Simulation summary

Q: What does DD-PBE0 on HSE06 geometries give for an Ag_Si center in β-SiC (3C polytype, charge +1, spin 1, about C3v symmetry, nucleus: C with 4 Si at 1.89 Å, 2.92 Å from the atom with the most spin, mean of 3 alike)?
A: The isotropic HFCC for ¹³C is 4.10 MHz, the b(¹³C) (where A∥ = a + 2b) is 1.68 MHz and the net unpaired spin inside the atomic Voronoi polyhedron is 0.029 electrons.

Task: estimate the DFT-HSE06 result for a nearest-neighbor V_C–Ge_C pair in cubic diamond (C) (charge +1, spin 1/2, about C2h symmetry, nucleus: C with 3 C at 1.51 to 1.53 Å and 1 Ge at 2.02 Å, with the most spin, mean of 2 alike).
Answer: isotropic HFCC for ¹³C 85.4 MHz, b(¹³C) (where A∥ = a + 2b) 26.7 MHz, net unpaired spin inside the atomic Voronoi polyhedron 0.229 electrons, s-orbital spin population in the atom's PAW sphere 0.016 electrons and net p-electron spin within the atom's projector augmented-wave sphere 0.146 electrons